Calculated properties

| Crystal | System | Method | Remark | Shortest H-Sc distance (adsorbate H, surface Sc) [Å] |
|---|---|---|---|---|
| single H atom bound to the Al/Sc-terminated Al3Sc(111) slab already carrying 6.9 extra Sc adatoms per nm² | surface cell area 1.16 nm² | rev-vdW-DF2 | the program warned about an electronic state | 2.07 |